DFT results

Neutral Si_{i} in CaLaGaSi (Amm2) (28-atom host supercell) was studied in HSE06, where its density of states within about 0.4 eV of the Fermi level equals 0.331 states/eV per atom.
the (100) Fr2TaOCl5 surface (I4mm) (7.1 Å thick layer) was studied in HISS, where its calculated smallest direct gap equals 4.986 eV.
NbFeB4 (P6/mmm) was studied in LDA, where its density of states within about 0.4 eV of the Fermi level equals 0.393 states/eV per atom.
A thin (110)-oriented layer of MoNi2Zn (thickness ~7 Å, Cr replacing the outermost Mo atoms) was studied in r2SCAN, where its density of states within about 0.2 eV of the Fermi level equals 0.681 states/eV per atom, its spin polarisation near the Fermi level equals 27.83 % and its largest spin moment on one atom equals 3.365 μB.
Sn substituting for Sb in Hf5GaSb3 (P63/mcm) (1 in 12) was studied in MS0, where its density of states within about 0.4 eV of the Fermi level equals 0.402 states/eV per atom.
Neutral Vac_{Hf} in HfTa3Nb2N6 (P3m1) (48-atom host supercell) was studied in r2SCAN, where its mean outward shift of the defect site's first shell of neighbours equals 0.024 Å and its largest shift of a host atom equals 0.074 Å.
The (010) surface of YScO4 (Cm) (3.5 Å film) was studied in PBEsol, where its surface energy equals 1.2 J/m2.
the (110) ordered Mg0.5Zn0.5Sc surface (P4mm) (4.4 Å thick layer) was studied in PBEsol, where its calculated band gap equals 0.0 eV.
Within RS-DDH, Li substituting for Ca in Ca2RuH6 (Fm-3m) (1 in 8) (remark: doubtful: the run may have ended in a false, metastable or unconverged electronic or spin state) is found to have a calculated widest gap near the Fermi level of 2.919 eV and a calculated gap between filled and empty levels of 0.000 eV.
Within PET-OMat-S (machine-learned potential), WNi2 (Immm) (remark: without LO-TO splitting) is found to have a top optical phonon of 256 cm-1.
the (10-11) MgBe2P2 surface (P-3m1) (14.0 Å thick layer) was studied in LDA, where its electron affinity equals 3.4 eV.
Within PBEsol, the (10-10) ScNi3Ga2 surface (P63/mmc) (3.5 Å thick layer) is found to have a work function of 4.5 eV.
The (110) surface of Li2CdGe (Fm-3m) (6.7 Å film) was studied in PBEsol, where its work function equals 4.0 eV.
Within PBEsol, Ni_{Cu} (site 3 of 3) in Cu3Ga3Se2Te4 (C2) (dopant: Ni, 16.7%) (remark: doubtful: the moment doesn't fit the electron count, so bands are partly filled on this k-mesh) is found to have a net spin moment of the cell of 0.611 μB and a largest spin moment on one atom of 0.335 μB.
Within r2SCAN, neutral Vac_{Se} (next to 3 Hf) in a sheet of Hf2ZrSe6 (27-atom host supercell) is found to have a work function of 4.8 eV.
Within r2SCAN, Ag2AsS3 (Cm) is found to have a lattice constant a of 6.980 Å, a lattice constant b of 11.46 Å and a lattice constant c of 4.338 Å.